Simulation summary

| crystal | space group | theory | mean electron mass [m_e] |
|---|---|---|---|
| ScSiTe₃ | R3̄ | r2SCAN+D4 | 0.79 |